First-principles data

* amorphous form of InGaZnO<sub>4</sub>, O atom (bonded to 1 In and 3 Ga; 2.81 Å from the defect) at an O vacancy (charge 0; the missing O was bonded to 1 In, 1 Ga and 1 Zn; nearest metals Ga at 1.8 Å, In at 2.1 Å, Zn at 2.4 Å, Ga at 2.8 Å and Ga at 3.2 Å): LAK on r²SCAN geometries (remark: such values missed their lab check; a learned potential made the glass; it may ionize in a larger cell) ¹⁷O NMR quadrupolar coupling parameter C_Q 2.72 MHz
* amorphous SiOCN containing 11 atomic percent hydrogen (modeled as Si<sub>40</sub>O<sub>40</sub>N<sub>18</sub>C<sub>10</sub>H<sub>14</sub>), one Ar atom, at one cell's lowest site, centred 2.78 Å from the nearest atom of the undisturbed glass, closest contact Ar to H 2.78 Å: r²SCAN on r²SCAN+rVV10 geometries (remark: not checked against measurements; the glass is a bond-switching model) incorporation energy relative to the isolated gas species (negative if bound) -0.08 eV
* rutile TiO<sub>2</sub> with 2 Ti replaced by Ga and 1 oxygen vacancy in a supercell of 8 formula units, lowest arrangement found, (101) film clamped to the lattice of RuO2, space group P1: GGA-PBEsol (remark: not checked against measurements; for one orientation of the dopants) elastic strain energy relative to the stress-free state 16.6 meV per formula unit, avg. in-plane stress (tensile +, compressive −) -4.9 GPa, in-plane film strain due to the basal lattice mismatch (positive if tensile) -2.78 %, in-plane epitaxial strain applied through c (positive for tension) 4.24 %
* bare Pt(111) surface, surface Pt atom (bonded to 9 Pt; level with the surface's top heavy atom; one of 16 alike): r²SCAN+rVV10 shortest Pt-Pt bond distance 2.77 Å, largest bond length d(Pt–Pt) 2.79 Å
* gaseous TaCl(OEt), name: chloro(ethoxo)tantalum: ωB97M-V without VV10//ωB97X-D3(BJ) (remark: not checked against measurements; a ground state's spin is unsure; spin-contaminated) average static electronic dipole polarizability 14.9 Å³
* gaseous ZnHPh, name: hydrido(phenyl)zinc: ωB97X-D3(BJ) Zn–H distance (center to ligand) 1.537 Å, Zn–C distance (center to ligand) 1.938 Å, C–Zn–H angle 180 °
* m-HfO<sub>2</sub> (-211) twin boundary: r²SCAN (remark: not checked against measurements) γ<sub>GB</sub> 1.454 J m⁻², GB excess volume per unit area 0.30 Å
* amorphous Ga-Zn oxide (Ga:Zn = 5:1), O atom (bonded to 3 Ga; 2.90 Å from the defect) at an O vacancy holding one H (charge -1; as H on metal; the missing O was bonded to 2 Ga and 2 Zn; nearest metals Ga at 1.4 Å, Ga at 1.7 Å, Ga at 2.1 Å, Ga at 3.0 Å and Ga at 3.6 Å): r²SCAN (remark: not checked against measurements; a learned potential made the glass; metals trap two of the electrons, and in HSE06 such forms are almost never as stable as charge +1; without the cell's charged background, about 0.2 eV higher per unit of positive charge; with the core hole its sign may differ) initial-state O 1s core-level shift (CLS) from the mean O binding energy in the defect-free film 0.19 eV, ΔE<sub>B</sub>(O 1s, initial state) with respect to the same site in the defect-free cell 0.19 eV
* AlH(CH<sub>3</sub>)Cl* → Al(CH<sub>3</sub>)Cl* + H* on Al/Co-terminated CoAl(110): harmonic transition-state theory on r²SCAN+rVV10//rev-vdW-DF2 (remark: the same calculation in rev-vdW-DF2 missed its lab check on barriers; the slab's lower magnetic state isn't used) log10 of the backward rate constant in site⁻¹ s⁻¹ at 300 °C and unit coverages 10.4, log10 of the probability of reaction per surface impingement from the gas at 300 °C 0.0
* aqueous cleavage of the Si-Si bond of SiH2(OH)-SiH2BH3⁻ (a cluster model of boron-doped silicon) by HF2⁻, 3 further explicit waters, etchant at 1 mol/L, associative path: ωB97M-V/C-PCM//B3LYP-D4 (remark: this method missed its lab check; the change with temperature is unreliable; continuum solvation is poor at so high a charge) log10 of the pseudo-first-order Eyring rate constant per bond in s⁻¹ at 80 °C and 1 mol/L etchant -9.8
* aluminum–technetium neutral-atom pair in isolation, lowest electronic state found: scalar-relativistic r²SCAN ΔE from the lowest to the next-lowest electronic configuration found at R = 0.2 Å 0.30 eV, ΔE from the lowest to the next-lowest electronic configuration found at R = 0.25 Å 0.26 eV, ΔE from the lowest to the next-lowest electronic configuration found at R = 0.3 Å 0.16 eV, ΔE from the lowest to the next-lowest electronic configuration found at R = 0.4 Å 0.20 eV, ΔE from the lowest to the next-lowest electronic configuration found at R = 0.7 Å 0.71 eV, ΔE from the lowest to the next-lowest electronic configuration found at R = 0.8 Å 0.83 eV
* gaseous Mo(cod)(CO)2, name: dicarbonyl(1,5-cyclooctadiene)molybdenum: binary-encounter-Bethe (BEB) theory on Hartree-Fock orbitals with an ωB97M-V threshold (remark: not checked against measurements; Hartree-Fock's electronic state may differ from DFT's) ionization rate constant K<sub>iz</sub> for Maxwellian electrons at T<sub>e</sub> = 2 eV 1.9e-15 m³/s, ionization rate constant K<sub>iz</sub> for Maxwellian electrons at T<sub>e</sub> = 3 eV 1e-14 m³/s, ionization rate constant K<sub>iz</sub> for Maxwellian electrons at T<sub>e</sub> = 5 eV 4.9e-14 m³/s, ionization rate constant K<sub>iz</sub> for Maxwellian electrons at T<sub>e</sub> = 10 eV 2.2e-13 m³/s